Simulation summary

Task: estimate the HSE06 result for InCaCl3 [Cmcm, no. 63].
Answer: calculated band gap E_g 4.22 eV

Q: What does PBEsol+DMFT give for RuLa2Ba [R3m, no. 160]?
A: The calculated band gap E_g is 0.00 eV.

Q: What does TASK give for Ga3Al2PSb4 [R3m] (remark: doubtful: the gap is so narrow that the bands may be crossed or inverted)?
A: The calculated band gap E_g is 0.11 eV.

Task: estimate the LDA result for AsAt3 [R-3, no. 148] (at 6 GPa).
Answer: calculated band gap E_g 1.09 eV

Q: What does revPBE0 give for Sn3Ti2S7Se3 [P3m1, no. 156] (+1.5% axial strain along [11-20] at fixed cross-section) (remark: doubtful: the cells may differ in a second way, such as a distortion that only some of them made, so their differences needn't come from the stated change)?
A: The calculated band gap E_g is 1.66 eV.

Q: What does GGA-PBEsol give for MoCr7 [I4/mmm] (+2% biaxial strain in the (001) plane)?
A: The calculated band gap E_g is 0.00 eV.

Task: estimate the RS-DDH result for MgGa2SeSTe2 [P1].
Answer: calculated band gap E_g 2.48 eV

Task: estimate the HSE06 result for In4TaHf [P4/mmm, no. 123].
Answer: calculated band gap E_g 0.00 eV